ScGe (Cmcm); GAM; cell volume per atom: 19.2 Å^3/atom
F6 Ge4 S1 (No. 146), at 4.5 gigapascals; r2SCAN+D3(BJ); lattice constant a: 8.087 Å; unit-cell edge length c: 8.776 Å; crystallographic density D_x: 4.375 g cm⁻³; ⟨d_NN⟩: 1.932 Å; shortest Ge nearest-neighbour distance: 1.839 Å; longest center-to-vertex distance in the Ge coordination polyhedron: 2.030 Å
Al2 S2 Se1 (No. 44); r²SCAN; enthalpy of formation: -1.16 eV/atom
barium metatantalate (No. 162), (11-20) biaxial strain, ε_∥ = +3%, ε_⊥ = 0; HSE; calculated band-gap energy: 5.76 eV; vs observed: unstrained BaTa2O6 (orthorhombic): band gap = 4.1 eV
Bi1 Rh1 Zr1 (No. 216), biaxial ε_∥ = +1%, (001) plane; HSE; calculated band-gap energy: 1.27 eV
half-Heusler TaCoSn (No. 216); GGA-PBEsol; cell volume per atom: 17.0 Å^3/atom
Ge1 Ni2 Pd2 Si1 (No. 99); PET-OMat-S (machine-learned potential); B_0: 170 GPa
epsilon-hafnium(II) hydride; r²SCAN; B_0: 157 GPa
Zn6SSe5 (P3m1); PET-OMat-S (machine-learned potential); cell volume per atom: 23.1 Å^3/atom
Al3 Cu2 Sr1 (No. 191); r²SCAN; crystallographic density D_x: 4.569 g cm⁻³; ⟨d_NN⟩: 2.690 Å; lattice constant a: 5.500 Å; unit-cell edge length c: 4.101 Å; average nearest-neighbor distance at the 6-coordinate Cu site: 2.593 Å
CaGaH5 (P21), +3% biaxial strain in the (001) plane; GGA-PBEsol; strain energy per atom: 4.570 meV/atom; average in-plane stress (tensile positive): 2.322 GPa
Ag1 F6 Te1 (No. 225); LDA; minimum optical phonon frequency ω_min at the Γ point (imaginary modes negative): -30.16 cm^-1